Calculated properties

| Formula | Space group | Method | Calculated band gap [eV] |
|---|---|---|---|
| KMo2F7 | P2/m, no. 10 | r²SCAN | 2.41 |
| MgZnSb | P-3m1, no. 164 | HSE | 0.00 |
| LiLaTiO4 | I4mm | HSE | 4.14 |
| CuZnBS3 | Cc, no. 9 | HSE | 3.24 |
| ZrTc2Te | Fm-3m, no. 225 | r2SCAN+rVV10 | 0.00 |
| Bi2O2S | Pnma | HSE | 1.55 |
| beta-Ge3N4 | P63/m | r²SCAN | 2.67 |
| KMn4O8 | C2/m | HSE | 1.95 |